First-principles data

r2SCAN gives Mo diffusing interstitially in TiSi2 (titanium disilicide) in Fddd, no. 70 (axes a < b < c) a magnetic moment of Mo (at the transition state) of 0.0 μB, a relaxation volume (at the transition state) of 24.0 Å³, a shortest Mo-Si distance (at the transition state) of 2.35 Å and a shortest Mo-Ti distance (at the transition state) of 2.41 Å.

PBEsol ΔSCF on r²SCAN geometries gives a vacancy on the O sublattice in cassiterite (stannic oxide) (charge 0, atom: Sn with 5 O at 2.06 to 2.07 Å, 2.0 Å from the defect) (remark: such values missed their lab check, which had only other elements; less sure, as charge may have moved towards the hole) a core-level Sn 3d binding-energy shift (relative to the perfect crystal) of -0.17 eV.

r2SCAN gives an unsaturated bond on a Si atom bonded to three C atoms, close to the interface of Al2O3 on 4H-SiC(0001) (0.9 Å into the 4H-SiC from interface 1, the Si face, (0001), of 4H-SiC against Al2O3, total charge +1, reaction: Si-H + H on an anion → bare Si + H2) (remark: one path at one site in one model; the end was held apart, and is no minimum; the H2 is bound to the site; the same calculation in HSE06 missed its lab check) a reaction energy (final less initial state) of 1.18 eV.

LAK on r²SCAN geometries predicts that a Zn atom (bonded to 4 O; 3.75 Å from the defect) at interstitial H (charge +1; as a hydroxyl; nearest metals Zn at 2.5 Å, Zn at 2.5 Å, In at 2.7 Å, Ga at 3.0 Å and Ga at 3.0 Å) in InGaZnO4 quenched into the amorphous state at 270 K ps⁻¹ (remark: such values missed their lab check; a learned potential made the glass; the sign means little, as η is near 1) has a quadrupole coupling C_Q of ⁶⁷Zn of -10.6 MHz.

optB88-vdW//rev-vdW-DF2 gives the elementary step C2H2_ad → 2 CH_ad on Rh(111) with a Si precoverage of 15.9 × 10¹⁴ atoms/cm² (1.01 nm² cell) (remark: the same calculation in rev-vdW-DF2 missed its lab check on clean surfaces' barriers) an activation barrier from the adsorbed reactant of 1.03 eV, a reverse activation barrier from the separately adsorbed products of 1.43 eV and an energy of the transition state relative to the gas-phase reactant of -0.93 eV.

r²SCAN+rVV10 gives bis(ethylcyclopentadienyl)ruthenium adsorbed on a full inhibitor layer of (dimethylamino)trimethylsilane (bound by SiMe3(NMe2) + H* → SiC3H9* + C2H7N; 3.4 per nm²) on OH/H-terminated Si(100)-(2×1) (one of each per dimer, all OH on the same side of the dimer row) (1.18 nm² cell) (remark: not checked against measurements; crowded by its periodic images) a molecular adsorption energy (negative if bound) of -0.66 eV.

HSE06 on r²SCAN geometries gives an O atom (bonded to 2 In, 1 Ga and 1 Zn; 2.99 Å from the defect) at interstitial H (charge +1; as a hydroxyl; nearest metals Ga at 2.5 Å, Zn at 2.6 Å, In at 2.7 Å, Zn at 2.8 Å and In at 3.0 Å) in amorphous In-Ga-Zn oxide (In:Ga:Zn = 2:1:1) (remark: such values missed their lab check; a learned potential made the glass; includes a lasting rearrangement of the glass) a quadrupole coupling C_Q of ¹⁷O of 2.51 MHz.

HSE06 predicts that Cu on the La site in hexagonal lanthana (in its lowest form at each charge) (remark: the supercell may bias an open shell's anisotropy; it may have changed its form; not checked against measurements) has a change in formation energy at -2% biaxial strain in the (001) plane (charge -1, Fermi level at the valence band top) of -116 meV.

LC-ωPBE-D3(BJ)/SMD//B3LYP-D4 with no outer waters gives the aqueous conversion of [VO(H3SiO4)(OH)2] (tetrahedral, singlet, ligand bound by 1 O, protonated at O ×3) to [VO2(H3SiO4)(H2O)3] (octahedral, singlet, ligand bound by 1 O, protonated at O ×3) (balanced by liquid water; ligand, in any protonation state: silicate) (remark: not checked against measurements) a standard Gibbs energy change at 25 °C of 43.8 kJ/mol.

LAK on r²SCAN geometries predicts that bulk Si (Fd-3m) containing B_Si defects at a site fraction of 0.463% (2.3×10²⁰ cm⁻³) (periodic array of neutral dopants, at the undoped r2SCAN lattice, no spin-orbit coupling) (remark: not checked against measurements) has a dopant scattering potential for holes (rms matrix element times cell volume, between states 0.39 Å⁻¹ apart and 0.12 eV from the band edge) of 47 eV Å³.

CCSD(T)//ωB97X-D3(BJ) predicts that the CH3CHCF3⁻ + H dissociation channel of electron attachment to an isolated CF3CH2CH3 molecule (parent molecule: 1,1,1-trifluoropropane) (remark: not checked against measurements) has a thermochemical threshold energy at 0 K of 3.19 eV.

PBE0-D4//rev-vdW-DF2 gives the sublimation Zn3(C6H12NO)3(Me)3(s) → Zn3(C6H12NO)3(Me)3(g) (C6H12NO has SMILES CC([O-])=NC(C)(C)C) (molecular crystal, space group P-1, 2 formula units per primitive cell) (remark: the same calculation in rev-vdW-DF2 missed its lab check on differences between like compounds) a static sublimation energy (no vibrations) of 132.2 kJ/mol, a sublimation enthalpy at 298 K (estimated as the static energy minus 2RT) of 127.3 kJ/mol and a D4 dispersion part of the static sublimation energy of 156.2 kJ/mol.

optB88-vdW//r²SCAN+rVV10 predicts that the reaction O-H* + MoCl5 → O-MoCl4* + HCl at a full inhibitor layer of bis(dimethylamino)dimethylsilane (bound by SiMe2(NMe2)2 + H* → SiC4H12N* + C2H7N; 1.8 per nm²), less one molecule per cell, on a-Al2O3 with an OH site density of 7.2 sites/nm² (1.11 nm² cell) (remark: not checked against measurements; one patch of a glass that a learned potential made; the slab has a lower form) has a transition-state energy (relative to the separated reactants) of -1.24 eV, an activation barrier (from the adsorbed state) of 0.50 eV, a shift of the transition-state energy by the inhibitor (inhibited less uninhibited surface, each at its best site) of -0.01 eV, a reaction energy (from the separated reactants to the adsorbed products) of -2.09 eV and a reaction energy (from the separated reactants to the separated products) of -1.58 eV.

CCSD(T)//ωB97X-D3(BJ) gives the electron-impact fragmentation of ZnBr2 gas into the cation ZnBr⁺ and the atomic anion Br⁻ (remark: not checked against measurements) a thermochemical threshold energy at 0 K of 9.28 eV.

r²SCAN+rVV10 predicts that a gain peak (mostly the bend of NH bonded to two Si; the lower in wavenumber of 2 such) in the infrared difference spectrum (after less before, reacting groups only, field normal to the surface, 20 cm-1 line width) of the step N-H* + SiMe2(NMe2)2 → N-SiMe(NMe2)2* + CH4 on β-Si3N4(0001) with 6.0 NH2/nm² and 6.0 NH/nm² (1.5 nm² cell) (remark: such values missed their lab check in r2SCAN+rVV10; the product may have lower forms) has a harmonic wavenumber of 1196 cm-1.

r²SCAN on HSE06 geometries predicts that a H interstitial defect next to P on the Si site in zinc-blende SiGe in F-43m, no. 216 (an ordered alloy, charge +1, spin 1/2, about C3v symmetry, nucleus: H with 1 P at 1.50 Å and 1 Ge at 1.85 Å, part of the defect, 1.85 Å from the atom with the most spin) (remark: this charge is never the stable one) has a net spin on the atom (in its Voronoi cell) of 0.133 electrons.